{"formula": "O interstitial near the Al2O3/4H-SiC(0001) interface", "case": "0.4 Å from interface 2 on the amorphous Al2O3 side, C face (000-1) of 4H-SiC, q = +1: 1 Al + 1 C bonds, q = 0: 1 Al + 1 C bonds", "xc": "hybrid DFT (HSE06)", "remark": "one site in one model; this method missed its lab check", "vertical transition level for charge +1 to 0 above the VBM of 4H-SiC [eV]": 0.57, "relaxation energy after the vertical transition from charge +1 to 0 [eV]": 0.48, "mass-weighted atomic displacement on charge capture or emission, ΔQ (+1/0) [amu^½ Å]": 1.0}
{"formula": "interstitial H near the SiO2/4H-SiC interfaces on both polar faces (model 3)", "case": "2.3 Å into the 4H-SiC from interface 2, the C face, (000-1), of 4H-SiC against SiO2, bonded to 1 C at charge +1, bonded to 3 Si at charge -1", "xc": "hybrid DFT (HSE06)", "remark": "one site in one model; a metastable level; its depth differs with its charge; this method missed its lab check; includes rebonding", "vertical transition level for charge -1 to 0 above the VBM of 4H-SiC [eV]": 0.66, "relaxation energy after the vertical transition from charge -1 to 0 [eV]": 0.81, "mass-weighted atomic displacement on charge capture or emission, ΔQ (0/-1) [amu^½ Å]": 6.9}